Within PBEsol on HSE06 geometries, the Zr_Al–F_O complex in sapphire (Al2O3) (charge -1, spin 1/2, about C1 symmetry) is found to have a N↑ − N↓ summed over all Al atoms of 0.17 electrons, a N↑ − N↓ summed over all F atoms of 0.07 electrons, a N↑ − N↓ summed over all O atoms of 0.22 electrons and a N↑ − N↓ summed over all Zr atoms of 0.54 electrons. The Sc_Al–Be_Al complex in AlN (charge +1, spin 1, about C1 symmetry) was studied in r²SCAN on HSE06 geometries, where its N↑ − N↓ summed over all Al atoms equals 0.01 electrons, its N↑ − N↓ summed over all Be atoms equals 0.00 electrons, its N↑ − N↓ summed over all N atoms equals 1.93 electrons and its N↑ − N↓ summed over all Sc atoms equals 0.06 electrons.